First-principles data

With rev-vdW-DF2//r2SCAN+rVV10, we obtain for the reaction Ru(tmm)(CO)3 → Ru(tmm)(CO)2* + CO* (Ru(tmm)(CO)3 = tricarbonyl(trimethylenemethane)ruthenium) at a full inhibitor layer of acetylacetone (enol) (bound by Hacac → C5H7O2* + ½ H2; 2.7 per nm²), less one molecule per cell, on Cu(111) (clean surface) (1.48 nm² of surface per supercell) (remark: not checked against measurements; an unconfirmed saddle; the inhibitors move aside, over an unknown barrier) a ΔE_TS = E_TS(with inhibitor) − E_TS(without inhibitor), best site on each surface of 0.09 eV.